Computed values

Within DFT-r2SCAN, Ca2Au2GaAl3 [Cm] is found to have an elastic constant (C46) of 0.4 GPa.